Simulation summary

compound  system  functional  remark  thermodynamically stable charge state for all Fermi levels in the gap of amorphous In<sub>3</sub>GaZn<sub>2</sub>O<sub>8</sub> [e]
O vacancy with added H and F near the interface of amorphous Al<sub>2</sub>O<sub>3</sub> on amorphous In<sub>3</sub>GaZn<sub>2</sub>O<sub>8</sub>  0.4 Å from interface 1 on the amorphous Al<sub>2</sub>O<sub>3</sub> side  r2SCAN  one site in one model; shallow levels aren't counted  2